Relaxed structures from a DFT study of interstitial H near the interface of Al2O3 on In-terminated InP(001)

They can include metastable forms and reference structures, such as a clean host or a free molecule. Learned potentials proposed many of the starting structures, and made any amorphous part.

A periodic cell (Al58H3In56O98P48, charge -1), relaxed in r2SCAN:
263
Lattice="11.8136 0 0 0 11.8136 0 0.3338 0.4991 31.6408" pbc="T T T"
In 6.419 5.722 0.031
In 0.592 0.206 0.092
In 11.492 6.252 0.146
O 7.911 10.846 0.11
In 8.959 3.065 0.182
In 6.076 0.017 0.453
In 8.973 9.253 0.937
In 2.944 9.072 1.008
P 4.63 4.652 1.621
P 7.437 1.743 1.74
P 1.723 1.911 1.66
P 10.281 4.642 1.728
P 1.375 7.37 1.833
P 7.344 7.52 1.773
P 10.707 10.796 1.866
P 4.544 10.638 2.062
In 0.085 3.146 3.111
In 9.016 0.294 3.217
In 5.967 3.241 3.224
In 3.124 6.023 3.177
In 2.928 0.42 3.296
In 8.851 6.099 3.26
In 0.087 9.094 3.306
In 5.995 8.996 3.372
P 10.418 1.786 4.744
P 1.568 4.613 4.671
P 10.387 7.582 4.72
P 7.527 10.573 4.7
P 4.548 1.747 4.761
P 7.433 4.644 4.793
P 4.438 7.572 4.778
P 1.591 10.58 4.764
In 0.112 6.118 6.146
In 6.016 0.219 6.178
In 11.872 0.244 6.175
In 3.025 3.189 6.204
In 8.944 3.202 6.242
In 5.959 6.129 6.234
In 3.03 9.11 6.245
In 8.954 9.086 6.201
P 1.548 1.703 7.686
P 7.465 1.7 7.704
P 4.485 4.656 7.713
P 10.442 4.683 7.692
P 1.538 7.612 7.687
P 7.454 7.628 7.689
P 4.533 10.58 7.701
P 10.414 10.574 7.685
In 8.949 6.157 9.145
In 3.028 0.235 9.155
In 8.941 0.225 9.167
In 5.98 3.184 9.161
In 11.892 3.181 9.16
In 3.015 6.142 9.16
In 5.984 9.093 9.175
In 11.874 9.089 9.153
P 4.495 1.719 10.647
P 1.528 4.686 10.649
P 7.466 4.681 10.628
P 4.51 7.593 10.648
P 1.526 10.578 10.636
P 10.421 1.7 10.654
P 10.415 7.613 10.661
P 7.463 10.564 10.657
In 6.001 0.262 12.105
In 3.006 3.208 12.093
In 8.95 3.213 12.091
In 6.004 6.14 12.139
In 2.981 9.057 12.062
In 8.927 9.075 12.123
In 11.874 0.22 12.156
In 11.874 6.136 12.158
P 4.478 10.539 13.476
P 1.513 1.779 13.594
P 7.476 1.768 13.574
P 10.408 4.642 13.645
P 4.497 4.654 13.59
P 1.529 7.639 13.635
P 10.362 10.55 13.629
P 7.507 7.581 13.65
In 3.042 0.242 14.905
In 5.999 9.165 14.968
In 8.924 0.295 15.072
In 5.952 3.173 15.076
In 3.011 6.114 15.052
In 11.776 9.025 15.129
In 11.849 3.184 15.182
In 8.959 6.072 15.18
P 4.616 7.584 16.447
P 1.42 10.74 16.374
P 4.638 1.469 16.453
P 7.285 10.765 16.471
P 7.432 4.57 16.65
P 1.568 4.698 16.598
P 10.408 1.642 16.673
P 10.495 7.446 16.752
In 2.973 9.115 17.454
In 8.819 9.119 17.551
In 3.034 2.924 17.657
In 6.32 6.427 17.971
In 0.324 0.411 18.196
In 8.836 2.98 18.182
O 1.482 7.95 18.358
In 6.027 0.342 18.461
In 0.474 6.156 18.47
O 7.291 8.107 18.606
O 1.49 2.02 18.786
O 7.757 1.395 19.149
O 4.415 3.304 19.159
H 9.594 4.062 19.3
O 2.645 10.148 19.31
O 8.591 10.244 19.364
O 3.324 5.971 19.671
Al 1.28 8.997 19.743
O 4.283 0.669 19.756
O 5.598 10.236 19.806
O 0.658 4.582 19.915
Al 7.11 9.292 19.924
Al 4.552 4.81 20.002
O 6.027 5.816 19.971
O 11.382 9.332 19.984
O 11.513 11.778 20.121
Al 1.077 2.903 20.243
Al 10.065 10.657 20.335
Al 3.942 10.835 20.328
O 11.684 6.931 20.626
Al 4.334 2.216 20.75
Al 7.912 1.405 20.962
O 11.359 2.459 21.002
O 6.201 2.162 21.123
Al 3.027 6.788 21.148
O 2.217 8.312 21.094
O 2.55 2.914 21.23
O 9.479 0.441 21.339
Al 0.382 5.479 21.404
O 7.107 8.225 21.385
Al 6.146 6.706 21.545
Al 10.917 8.325 21.496
O 4.7 4 21.589
O 9.521 9.535 21.607
O 8.479 3.048 21.7
Al 11.323 0.799 21.824
O 3.141 10.625 21.989
Al 10.204 3.243 22.138
Al 6.637 3.659 22.131
O 2.05 5.629 22.135
O 4.481 6.893 22.138
O 7.245 11.931 22.131
O 4.22 1.146 22.344
O 10.859 4.874 22.406
O 1.196 0.887 22.556
Al 3.007 4.056 22.597
O 6.856 5.425 22.556
O 9.809 7.372 22.628
Al 2.109 9.237 22.623
Al 8.419 8.556 22.683
O 0.29 9.045 22.674
Al 5.894 1.042 22.818
Al 8.893 11.502 23.014
Al 2.804 12.103 23.012
O 10.788 11.448 23.216
O 10.92 2.264 23.436
O 6.428 2.652 23.573
Al 10.174 6.011 23.659
O 1.549 3.704 23.765
O 2.825 8.086 23.786
O 4.088 4.729 23.876
O 8.484 9.968 23.86
Al 0.987 2.014 23.972
Al 3.756 6.546 23.988
O 7.55 7.691 24.017
Al 11.717 10.208 23.983
O 8.748 1.104 24.145
O 1.737 10.326 24.228
Al 7.145 6.008 24.258
O 8.854 5.179 24.447
O 6.079 0.406 24.583
O 2.733 1.211 24.552
O 11.657 6.343 24.591
Al 7.247 1.719 24.807
Al 1.115 5.083 24.877
O 5.258 6.837 24.861
Al 10.215 1.617 25.102
Al 8.113 8.942 25.295
Al 2.346 8.965 25.254
O 12.004 1.406 25.421
Al 4.968 4.527 25.395
O 6.705 4.742 25.419
O 2.549 5.94 25.386
O 10.941 9.552 25.414
O 6.305 9.55 25.579
O 9.39 7.573 25.748
Al 8.438 4.117 25.904
Al 11.309 7.753 25.879
O 10.139 3.306 25.959
Al 3.634 1.374 26.08
O 4.551 2.942 26.131
Al 5.354 8.153 26.07
Al 6.021 11.222 26.066
O 7.752 2.485 26.244
O 1.19 8.306 26.381
O 3.676 8.745 26.359
O 9.664 0.447 26.479
O 0.989 4.253 26.453
O 4.505 11.784 26.743
O 8.536 9.711 26.895
Al 10.214 10.509 26.897
Al 0.701 0.961 27.014
O 4.45 5.307 27.008
Al 11.347 3.564 27.233
Al 2.571 5.075 27.151
O 11.05 6.519 27.19
Al 9.284 6.631 27.239
O 6.527 7.436 27.24
O 12.021 11.157 27.25
O 2.339 1.437 27.318
O 8.597 5.035 27.441
O 6.881 12.075 27.404
Al 8.368 1.276 27.6
Al 2.55 8.075 27.758
Al 4.777 3.626 27.897
O 11.459 1.967 28.038
O 1.875 6.412 28.108
Al 5.516 6.319 28.283
Al 7.615 8.847 28.259
O 3.036 3.792 28.386
O 10.764 9.425 28.422
O 4.13 7.548 28.514
Al 5.346 12.139 28.548
O 4.845 2.048 28.608
Al 12.032 6.111 28.566
O 6.038 9.684 28.597
O 6.112 4.619 28.652
O 8.807 7.469 28.655
O 8.476 2.662 28.756
O 11.586 4.411 28.795
Al 0.369 10.355 28.793
Al 7.842 4.251 28.926
O 1.963 9.51 28.863
Al 3.022 1.915 28.964
O 9.187 12.111 29.029
O 3.642 11.939 29.349
Al 10.643 1.184 29.445
Al 5.141 8.551 29.566
Al 9.973 8.392 29.684
O 11.417 7.112 29.791
O 8.429 9.534 29.759
O 6.126 7.113 29.919
O 11.78 11.69 29.931
Al 2.986 10.492 29.986
Al 8.025 11.203 30.005
O 6.42 12.009 30.03
O 1.634 2.151 30.078
Al 0.459 3.477 30.176
O 8.097 4.837 30.623
O 10.829 2.471 30.726
H 3.581 6.024 30.67
O 4.151 9.372 30.712
H 4.095 2.957 30.855
O 1.088 4.782 31.151
In 3.244 4.422 31.291
O 10.362 8.451 31.43
O 2.101 10.831 31.455

A periodic cell (Al58H3In56O98P48, charge +1), relaxed in r2SCAN:
263
Lattice="11.8136 0 0 0 11.8136 0 0.3338 0.4991 31.6408" pbc="T T T"
In 0.522 0.128 0.049
In 11.145 6.009 0.001
In 8.96 2.978 0.087
O 7.906 10.845 0.065
In 2.719 3.298 0.173
In 6.105 0.071 0.393
H 1.176 7.065 0.822
In 8.894 9.197 0.854
In 3.088 9.234 1.033
P 4.529 4.711 1.516
P 7.432 1.778 1.704
P 1.556 1.708 1.802
P 10.223 4.563 1.768
P 7.293 7.483 1.76
P 10.616 10.767 1.787
P 1.59 7.584 2.09
P 4.663 10.745 2.103
In 5.917 3.274 3.148
In 8.986 0.304 3.193
In 0.064 3.173 3.218
In 3.233 5.998 3.29
In 8.823 6.129 3.277
In 2.996 0.379 3.407
In 6.024 9.009 3.401
In 11.781 9.226 3.371
P 10.388 1.769 4.745
P 1.584 4.631 4.69
P 7.39 4.645 4.748
P 10.377 7.589 4.718
P 7.548 10.586 4.703
P 4.567 1.806 4.766
P 4.476 7.605 4.819
P 1.578 10.586 4.796
In 6.028 0.238 6.188
In 11.868 0.269 6.223
In 8.906 3.208 6.235
In 0.105 6.135 6.175
In 8.955 9.099 6.234
In 3.03 3.204 6.252
In 5.985 6.135 6.274
In 3.018 9.109 6.293
P 1.551 1.72 7.697
P 7.462 1.71 7.705
P 4.494 4.674 7.724
P 10.421 4.683 7.665
P 1.531 7.612 7.701
P 7.465 7.639 7.7
P 4.533 10.6 7.686
P 10.418 10.582 7.693
In 3.033 0.243 9.175
In 8.942 0.236 9.184
In 5.981 3.192 9.184
In 11.879 3.198 9.169
In 3.018 6.149 9.187
In 8.957 6.161 9.163
In 5.981 9.109 9.184
In 11.874 9.099 9.18
P 4.497 1.726 10.646
P 10.423 1.71 10.648
P 1.522 4.692 10.642
P 7.471 4.689 10.625
P 4.515 7.607 10.643
P 1.532 10.587 10.634
P 7.464 10.574 10.649
P 10.419 7.617 10.661
In 6.006 0.27 12.113
In 3.004 3.215 12.097
In 8.954 3.22 12.098
In 6.009 6.15 12.143
In 2.986 9.065 12.07
In 8.927 9.083 12.127
In 11.878 0.229 12.162
In 11.88 6.143 12.169
P 4.485 10.545 13.467
P 1.516 1.784 13.586
P 7.481 1.774 13.566
P 10.414 4.646 13.636
P 4.501 4.661 13.575
P 1.536 7.645 13.626
P 7.512 7.588 13.641
P 10.367 10.557 13.617
In 3.049 0.247 14.898
In 3.02 6.121 15.046
In 6.005 9.171 14.965
In 8.931 0.301 15.069
In 5.957 3.18 15.069
In 11.78 9.03 15.123
In 11.852 3.188 15.18
In 8.966 6.077 15.175
P 4.648 1.471 16.436
P 4.623 7.587 16.433
P 1.43 10.74 16.357
P 7.294 10.769 16.458
P 7.442 4.571 16.633
P 1.577 4.7 16.58
P 10.417 1.644 16.661
P 10.504 7.449 16.737
In 2.982 9.117 17.444
In 8.828 9.119 17.537
In 3.043 2.924 17.637
In 6.331 6.428 17.951
In 0.339 0.408 18.176
In 8.846 2.982 18.169
O 1.488 7.952 18.341
In 6.035 0.343 18.445
In 0.487 6.157 18.45
O 7.296 8.109 18.586
O 1.5 2.02 18.764
O 7.765 1.396 19.131
O 4.425 3.305 19.137
H 9.603 4.063 19.288
O 2.644 10.153 19.295
O 8.595 10.244 19.35
O 3.332 5.974 19.649
O 4.291 0.671 19.739
Al 1.283 8.996 19.728
O 5.601 10.237 19.787
O 0.671 4.585 19.895
O 6.036 5.818 19.95
Al 7.111 9.294 19.901
Al 4.562 4.813 19.976
O 11.382 9.33 19.962
O 11.522 11.773 20.1
Al 1.087 2.906 20.218
Al 10.071 10.655 20.311
Al 3.946 10.836 20.307
O 11.703 6.938 20.614
Al 4.342 2.22 20.722
Al 7.924 1.408 20.94
O 11.372 2.457 20.983
O 6.211 2.162 21.108
Al 3.039 6.793 21.124
O 2.231 8.318 21.079
O 2.558 2.916 21.209
O 9.491 0.446 21.322
Al 0.402 5.484 21.381
O 7.115 8.231 21.366
Al 6.157 6.709 21.519
Al 10.925 8.33 21.476
O 4.712 4.006 21.566
O 9.535 9.55 21.601
O 8.487 3.051 21.68
Al 11.334 0.792 21.786
O 3.15 10.631 21.977
Al 10.214 3.245 22.107
Al 6.647 3.665 22.102
O 2.068 5.634 22.123
O 4.493 6.893 22.122
O 7.257 11.939 22.12
O 4.228 1.164 22.326
O 10.874 4.875 22.378
O 1.201 0.888 22.535
O 6.872 5.43 22.533
Al 3.023 4.055 22.569
O 9.812 7.377 22.607
Al 2.123 9.24 22.608
Al 8.424 8.564 22.659
O 0.3 9.053 22.654
Al 5.905 1.059 22.786
Al 8.902 11.508 22.991
Al 2.816 12.117 22.979
O 10.797 11.468 23.214
O 10.925 2.287 23.426
O 6.439 2.669 23.555
Al 10.189 6.008 23.617
O 1.562 3.708 23.745
O 2.839 8.084 23.775
O 8.488 9.977 23.845
Al 0.985 2.025 23.936
O 4.099 4.722 23.857
Al 3.771 6.54 23.945
O 7.551 7.698 24.001
Al 11.729 10.215 23.957
O 8.751 1.107 24.139
Al 7.167 6.007 24.226
O 1.742 10.317 24.227
O 8.876 5.186 24.433
O 2.741 1.207 24.531
O 6.077 0.426 24.57
O 11.668 6.352 24.559
Al 7.251 1.734 24.785
Al 1.126 5.089 24.841
O 5.264 6.822 24.842
Al 10.228 1.619 25.065
Al 2.352 8.955 25.239
Al 8.12 8.95 25.265
O 12.015 1.428 25.4
Al 4.986 4.53 25.368
O 6.724 4.751 25.403
O 2.563 5.931 25.372
O 10.948 9.554 25.389
O 6.31 9.557 25.569
O 9.39 7.59 25.727
Al 11.313 7.755 25.832
Al 8.447 4.116 25.875
Al 3.655 1.372 26.039
O 10.137 3.295 25.959
Al 5.361 8.15 26.021
Al 6.037 11.234 26.035
O 4.568 2.942 26.121
O 7.747 2.489 26.243
O 0.987 4.268 26.433
O 1.194 8.3 26.375
O 3.685 8.722 26.357
O 9.686 0.459 26.471
O 4.526 11.791 26.737
O 8.539 9.718 26.877
Al 10.219 10.512 26.851
Al 0.725 0.954 26.969
O 4.465 5.303 26.999
Al 2.586 5.061 27.11
O 11.045 6.507 27.139
Al 11.362 3.558 27.205
Al 9.282 6.628 27.193
O 6.509 7.453 27.235
O 12.031 11.155 27.211
O 2.36 1.415 27.293
O 8.605 5.032 27.418
O 6.897 12.065 27.397
Al 8.378 1.281 27.571
Al 2.566 8.058 27.734
Al 4.781 3.621 27.881
O 11.526 1.975 28.04
O 1.9 6.395 28.086
Al 7.608 8.845 28.219
Al 5.513 6.311 28.252
O 3.032 3.769 28.352
O 10.775 9.418 28.394
Al 12.053 6.102 28.476
Al 5.348 12.134 28.512
O 4.855 2.048 28.617
O 6.124 4.613 28.644
O 4.116 7.525 28.554
O 8.798 7.461 28.616
O 6.053 9.685 28.628
Al 0.39 10.337 28.733
O 8.523 2.662 28.766
O 11.614 4.412 28.789
Al 3.041 1.895 28.916
Al 7.856 4.25 28.885
O 1.973 9.493 28.852
O 9.195 12.104 29.007
O 3.65 11.918 29.335
Al 10.653 1.174 29.39
Al 9.957 8.393 29.62
Al 5.148 8.541 29.567
O 11.428 7.098 29.716
O 8.444 9.525 29.743
O 6.106 7.084 29.919
O 11.799 11.676 29.88
Al 2.989 10.471 29.969
Al 8.014 11.196 29.952
O 6.421 12.021 30
O 1.734 2.146 30.146
Al 0.531 3.456 30.116
O 8.147 4.844 30.592
O 10.897 2.441 30.7
O 4.156 9.357 30.727
H 4.278 3.073 30.809
O 1.185 4.721 31.169
O 10.286 8.329 31.397
O 2.116 10.814 31.456
In 6.792 6.201 31.625

A periodic cell (Al58H3In56O98P48, charge -1), relaxed in r2SCAN:
263
Lattice="11.8136 0 0 0 11.8136 0 0.3338 0.4991 31.6408" pbc="T T T"
In 0.505 0.119 0.062
O 7.995 10.906 0.054
In 2.848 3.227 0.209
In 9.183 3.252 0.165
In 6.209 0.189 0.392
In 9.062 9.31 0.865
In 3.114 9.261 1.059
H 1.179 7.153 1.428
P 4.603 4.734 1.557
P 10.608 4.862 1.558
P 7.593 1.885 1.677
P 7.476 7.515 1.697
P 1.608 1.687 1.835
P 10.732 10.822 1.933
P 4.76 10.787 2.059
P 1.866 7.779 2.555
In 0.096 3.29 3.097
In 6.05 3.31 3.144
In 9.072 0.41 3.231
In 9.042 6.071 3.152
In 6.159 9.042 3.318
In 3.094 0.4 3.405
In 3.419 6.024 3.431
In 0.11 9.32 3.56
P 1.67 4.635 4.702
P 7.531 4.713 4.73
P 10.438 7.618 4.743
P 7.632 10.633 4.7
P 4.667 1.846 4.767
P 10.514 1.864 4.761
P 4.709 7.66 4.889
P 1.703 10.717 4.942
In 6.11 0.271 6.178
In 3.12 3.231 6.247
In 8.999 3.26 6.223
In 0.197 6.166 6.152
In 9.031 9.139 6.227
In 0.139 0.387 6.274
In 6.171 6.172 6.307
In 3.149 9.13 6.29
P 7.546 1.751 7.708
P 4.599 4.715 7.719
P 10.509 4.728 7.689
P 1.626 7.643 7.699
P 4.63 10.64 7.721
P 10.499 10.633 7.701
P 1.649 1.796 7.767
P 7.588 7.693 7.77
In 3.112 0.27 9.187
In 9.01 0.268 9.178
In 6.054 3.219 9.175
In 0.136 3.256 9.196
In 3.102 6.172 9.17
In 9.062 6.193 9.192
In 0.14 9.13 9.156
In 6.061 9.144 9.204
P 7.539 4.718 10.636
P 1.594 10.614 10.645
P 10.484 1.744 10.663
P 4.57 1.762 10.667
P 1.601 4.742 10.67
P 4.578 7.634 10.656
P 10.51 7.662 10.689
P 7.537 10.613 10.676
In 6.062 0.294 12.122
In 3.06 3.237 12.102
In 9.003 3.24 12.102
In 6.064 6.167 12.14
In 3.033 9.08 12.068
In 8.986 9.106 12.133
In 11.927 0.248 12.158
In 0.131 6.173 12.185
P 4.529 10.563 13.471
P 1.559 1.807 13.593
P 7.527 1.8 13.584
P 4.548 4.686 13.59
P 10.458 4.672 13.645
P 7.558 7.609 13.649
P 10.415 10.581 13.634
P 1.586 7.674 13.653
In 3.079 0.254 14.892
In 6.032 9.176 14.964
In 8.959 0.31 15.074
In 5.989 3.195 15.074
In 3.054 6.131 15.055
In 11.807 9.04 15.135
In 11.875 3.196 15.178
In 9.001 6.094 15.178
P 4.664 1.487 16.436
P 4.643 7.601 16.447
P 1.458 10.754 16.362
P 7.31 10.778 16.457
P 7.473 4.583 16.638
P 1.595 4.709 16.582
P 10.435 1.655 16.67
P 10.528 7.459 16.75
In 2.992 9.123 17.457
In 8.833 9.117 17.533
In 3.03 2.912 17.631
In 6.335 6.416 17.956
In 0.334 0.394 18.182
In 8.854 2.983 18.176
O 1.488 7.961 18.339
In 6.021 0.342 18.437
In 0.522 6.146 18.469
O 7.301 8.102 18.576
O 1.489 2.012 18.763
O 7.753 1.398 19.114
O 4.394 3.307 19.137
H 9.594 4.061 19.307
O 2.622 10.158 19.304
O 8.569 10.248 19.339
O 4.268 0.664 19.724
O 3.267 5.959 19.657
Al 1.263 9 19.727
O 5.576 10.227 19.772
O 0.639 4.562 19.901
O 5.982 5.822 19.946
Al 7.091 9.287 19.889
O 11.355 9.309 19.945
Al 4.513 4.812 19.983
O 11.502 11.753 20.098
Al 1.058 2.884 20.221
Al 10.047 10.64 20.306
Al 3.927 10.834 20.313
O 11.679 6.913 20.604
Al 4.314 2.213 20.715
Al 7.894 1.396 20.923
O 11.335 2.436 20.968
O 6.18 2.155 21.08
Al 2.991 6.779 21.139
O 2.199 8.312 21.078
O 2.526 2.894 21.211
O 9.457 0.425 21.302
O 7.072 8.213 21.342
Al 0.356 5.458 21.389
Al 6.109 6.699 21.528
Al 10.89 8.3 21.46
O 4.67 3.991 21.566
O 9.497 9.509 21.569
O 8.453 3.031 21.666
Al 11.295 0.778 21.794
O 3.121 10.614 21.981
Al 10.177 3.219 22.1
Al 6.606 3.643 22.095
O 2.022 5.614 22.127
O 4.446 6.872 22.123
O 7.218 11.914 22.075
O 4.202 1.137 22.299
O 10.819 4.851 22.368
O 1.165 0.866 22.523
O 6.823 5.403 22.52
Al 2.973 4.032 22.58
O 9.771 7.343 22.587
Al 8.383 8.528 22.631
O 0.259 9.028 22.632
Al 2.081 9.225 22.617
Al 5.875 1.025 22.77
Al 8.857 11.482 22.97
Al 2.784 12.11 22.963
O 10.75 11.425 23.181
O 10.888 2.245 23.403
O 6.402 2.632 23.532
Al 10.124 5.978 23.62
O 1.502 3.685 23.734
O 2.777 8.057 23.777
O 8.419 9.944 23.8
Al 0.952 1.992 23.942
O 4.039 4.69 23.87
Al 11.672 10.177 23.944
Al 3.688 6.504 23.977
O 7.487 7.656 23.952
O 8.714 1.087 24.098
Al 7.098 5.971 24.225
O 1.678 10.281 24.225
O 8.808 5.145 24.421
O 2.704 1.202 24.504
O 11.607 6.314 24.548
O 6.059 12.192 24.526
Al 7.214 1.696 24.765
O 5.193 6.794 24.843
Al 1.068 5.056 24.86
Al 10.178 1.594 25.064
Al 8.03 8.914 25.223
Al 2.262 8.914 25.251
O 10.867 9.511 25.349
O 11.965 1.366 25.38
Al 4.91 4.505 25.402
O 6.653 4.722 25.401
O 2.494 5.915 25.382
O 6.212 9.507 25.507
O 9.304 7.553 25.702
Al 11.225 7.711 25.841
O 10.097 3.27 25.95
Al 8.391 4.084 25.885
Al 3.609 1.329 26.033
Al 5.246 8.13 26.02
Al 5.988 11.19 26
O 4.521 2.899 26.119
O 7.704 2.452 26.212
O 9.618 0.422 26.425
O 0.948 4.197 26.42
O 1.095 8.253 26.369
O 3.577 8.681 26.375
O 4.467 11.728 26.664
O 8.418 9.721 26.799
Al 10.135 10.476 26.81
Al 0.659 0.893 26.965
O 4.367 5.254 27.022
O 10.949 6.42 27.104
Al 11.319 3.517 27.219
Al 2.484 5.009 27.187
Al 9.189 6.604 27.191
O 6.359 7.444 27.235
O 11.959 11.102 27.208
O 2.304 1.343 27.261
O 8.519 5.005 27.42
O 6.847 12.018 27.363
Al 8.326 1.244 27.56
Al 2.437 8.003 27.76
Al 4.716 3.538 27.906
O 11.458 1.918 28.01
O 1.728 6.356 28.122
Al 7.447 8.878 28.148
Al 5.416 6.27 28.27
O 10.646 9.373 28.269
O 2.973 3.685 28.372
Al 11.859 6.063 28.545
O 8.612 7.498 28.526
O 5.838 9.715 28.528
Al 5.318 11.973 28.521
O 4.8 1.928 28.581
O 3.99 7.463 28.566
O 8.452 2.632 28.719
O 6.048 4.565 28.652
O 11.627 4.33 28.797
Al 12.05 10.29 28.758
Al 3.006 1.739 28.896
Al 7.794 4.212 28.911
O 1.827 9.427 28.875
O 9.175 12.091 28.974
O 3.602 11.779 29.281
Al 10.619 1.175 29.42
Al 9.796 8.412 29.536
Al 5.034 8.517 29.535
O 10.947 6.931 29.69
O 8.25 9.53 29.655
O 6.021 7.08 29.902
O 11.724 11.641 29.893
Al 2.879 10.391 29.985
Al 8.022 11.209 29.972
O 6.411 11.981 30.014
O 1.717 1.968 30.103
Al 0.628 3.391 30.116
O 8.104 4.827 30.593
O 10.928 2.439 30.707
O 4.071 9.298 30.731
H 4.435 2.87 30.968
O 1.426 4.535 31.13
O 10.505 8.91 31.086
In 12.142 7.371 31.389
O 2.09 10.797 31.495
In 6.81 6.242 31.611
